DFT results

vacant N site near the boundary between Al2SiO5 and GaN(0001) (1.5 Å into GaN from interface 1, Ga-polarity (0001) face of GaN touching Al2SiO5, 4 bonds to Ga) was studied in HSE06 hybrid DFT (remark: one site in one model; one charge is only metastable; the defect moves or rebonds away from this site; this method missed its lab check), where its transition level above valence band of GaN (+1/0) equals 3.44 eV, its transition level below conduction band of GaN (+1/0) equals -0.23 eV, its transition level above valence band of amorphous Al2SiO5 (+1/0) equals 4.22 eV and its transition level below conduction band of amorphous Al2SiO5 (+1/0) equals 1.49 eV.

Within HISS, an N vacancy with added 2 F near the interface of SiO2 on GaN(1-100) (0.5 Å into the GaN from interface 1) (remark: one site in one model; its depth differs with its charge; the same calculation in HSE06 missed its lab check) is found to have a transition level above valence band of GaN (+1/-1) of 3.33 eV.

Within r2SCAN meta-GGA, C_Ga near the Al2O3/GaN(0001) interface (depth 1.3 Å in the GaN, Ga-polar (0001) face against Al2O3, interface 1) (remark: one site in one model; one charge is only metastable; the same calculation in HSE06 missed its lab check) is found to have a transition level above valence band of GaN (0/-1) of 2.99 eV.

Within HSE06 hybrid DFT, an Si₂=S• centre in place of the Si₂=N• dangling bond near the interface of Si3N4 on the polar faces of GaN (5.4 Å into amorphous Si3N4 from interface 1 (Ga face, (0001), of GaN)) (remark: one site in one model; the glass itself may hold the carrier; this method missed its lab check) is found to have a transition level above valence band of GaN (+1/0) of 0.61 eV.

Within HSE06 hybrid DFT, vacant O site near the boundary between HfO2 and GaN(0001) (2.1 Å deep in a-HfO2 on N-face GaN (000-1), interface 2, 3 Hf neighbours) (remark: one site in one model; this method missed its lab check) is found to have a transition level above valence band of GaN (+1/0) of 2.88 eV, a transition level below conduction band of GaN (+1/0) of 0.33 eV, a transition level above valence band of amorphous HfO2 (+1/0) of 3.67 eV and a transition level below conduction band of amorphous HfO2 (+1/0) of 1.88 eV.

Ga vacancy (V_Ga) near the heterojunction of pseudomorphic Al0.25Ga0.75N with GaN(0001) (in Al0.25Ga0.75N, 4.2 Å from interface 1 (GaN (0001), Ga face, against Al0.25Ga0.75N), 4 N first neighbours) was studied in r2SCAN meta-GGA (remark: one site in one model; one charge is only metastable; the defect moves or rebonds away from this site; not converged with the cell's size; the same calculation in HSE06 missed its lab check), where its transition level above valence band of GaN (+4/+3) equals -0.43 eV.